According to DFT (LDA), Ta<sub>3</sub>Ni<sub>3</sub>GeSi<sub>2</sub> (space group P-62m) (under 12 GPa pressure) has a theoretical band gap of 0.00 eV.

At the rSCAN level, rock-salt YS (space group Fm-3m) shows a theoretical band gap of 0.00 eV. In experiments on it, the band gap is 0 eV (a metal, no gap).